In2GaAl2As5 (R3m), (11-20) surface, 4.1 Å film by DFT-PBEsol -> electron affinity 3.72 eV